Computed values

At the HSE06 level, S on O's site in hexagonal La2O3 in P-3m1 (on the 1a site with 6 La + 6 O neighbours at a mean 2.94 Å) (remark: this charge state isn't settled) shows a closest sulfur–oxygen distance, charge state +4 of 1.57 Å, an off-centre displacement of the S atom at charge +4 of 0.35 Å, a closest sulfur–oxygen distance, charge state +3 of 1.59 Å, an off-centre displacement of the S atom at charge +3 of 0.09 Å, a closest sulfur–oxygen distance, charge state +2 of 1.69 Å and an off-centre displacement of the S atom at charge +2 of 0.06 Å.